Within DFT-r2SCAN, the Si adatom on (110)-oriented C11b MoSi₂ with a mixed Mo/Si top layer (unreconstructed surface) (remark: not checked against measurements; this ideal face wouldn't be stable in equilibrium) is found to have a Vineyard attempt frequency (along [-110]) of 16 THz and a magnitude of the saddle's imaginary frequency (along [-110]) of 4.5 THz.